Crystal	System	Method	Remark	Result
low-density a-InGaZnO4 model with ρ = 5.53 g·cm⁻³	O atom (neighbours In at 2.09 Å (which has 5 O), In at 2.20 Å (5 O), In at 2.23 Å (6 O), In at 2.30 Å (6 O); 2.4 Å from the defect) at an O vacancy (charge +1; the missing O was bonded to 2 In and 2 Ga; nearest metals Ga at 1.9 Å, In at 2.1 Å, Ga at 2.5 Å, In at 2.6 Å and Ga at 3.4 Å)	HSE06 on r2SCAN geometries	a learned potential made the glass; this form is never the stable one in HSE06	atomic s spin population ρs in the PAW sphere 0.007 electrons; p-orbital spin population in the atom's PAW sphere 0.040 electrons
amorphous oxide with a metal composition of In:Ga:Zn = 1:3:2	Zn atom (neighbours O at 1.89, 1.90, 1.97 and 2.08 Å; nearest metal Ga at 2.80 Å; 2.67 Å from the defect) at interstitial H (charge 0; as H on metal; nearest metals Zn at 1.9 Å, Zn at 2.5 Å, Ga at 2.5 Å, Zn at 2.7 Å and Ga at 3.0 Å)	HSE06 on r2SCAN geometries	a learned potential made the glass; the structure isn't a minimum in HSE06; this form is never the stable one in HSE06	atomic s spin population ρs in the PAW sphere -0.002 electrons; p-orbital spin population in the atom's PAW sphere -0.001 electrons; d component of the site-projected spin magnetisation (PAW sphere) 0.003 electrons